* Ni<sub>4</sub>B<sub>3</sub>N<sub>3</sub> (P3m1): r²SCAN energy of formation -0.7 eV/atom
* Mn<sub>2</sub>Ge (Fm-3m): r²SCAN energy of formation -0.1 eV/atom